AuNiSb (F-43m), neutral missing antimony atom (VSb), 24-atom supercell, elemental reference states
functional: SCAN+rVV10
remark: doubtful: it includes the strain energy of another functional's geometry
defect formation energy: 2.8 eV

Ti5TaIr2 (P-4m2), neutral missing titanium atom (VTi) (site 2 of 2), 32-atom supercell, elemental reference states
functional: vdW-DF-cx
remark: doubtful: it includes the strain energy of another functional's geometry
defect formation energy: 3.0 eV

MgYPt2 (Fm-3m), neutral missing yttrium atom (VY), 32-atom supercell, elemental reference states
functional: PBEsol
defect formation energy: 3.7 eV

ScPt2Zn2Ga2 (R-3m), neutral zinc antisite on the scandium site (ZnSc), 28-atom supercell, elemental reference states
functional: PBEsol
defect formation energy: 2.2 eV

Sc5Pd4Ge6 (C2/m), neutral interstitial neon (Ne_i), 30-atom supercell, elemental reference states
functional: MACE-MPA-0 (machine-learned potential)
defect formation energy: 0.2 eV

Sn3Ge9Si2 (P1), neutral Ge vacancy (site 8 of 9), 28-atom cell, from the pure elements
functional: PBEsol
defect formation energy: 1.5 eV

Sr2PtPd3 (R-3m), neutral interstitial hydrogen (H_i), 24-atom supercell, elemental reference states
functional: HSE06
remark: doubtful: it includes the strain energy of another functional's geometry
defect formation energy: 0.0 eV

ordered Ge0.5Si4.5C (Pmm2), neutral missing silicon atom (VSi) (site 6 of 9), 48-atom supercell, elemental reference states
functional: r2SCAN+D3(BJ)-ATM
defect formation energy: 2.1 eV

Zr3IrRhNiAl3 (P3), neutral zirconium antisite on the aluminum site (ZrAl), 27-atom supercell, elemental reference states
functional: r2SCAN
defect formation energy: 1.5 eV

MgB2C2 (Pnnm), neutral missing magnesium atom (VMg), 60-atom supercell, elemental reference states
functional: SevenNet-0 (machine-learned potential)
defect formation energy: 1.0 eV

SrMgZnGe2 (I-4m2), neutral missing magnesium atom (VMg), 25-atom supercell, elemental reference states
functional: r2SCAN
defect formation energy: 0.9 eV

Ti3Te (Pm-3n), neutral Te vacancy, 32-atom cell, Ti-rich
functional: MACE-MPA-0 (machine-learned potential)
defect formation energy: 2.5 eV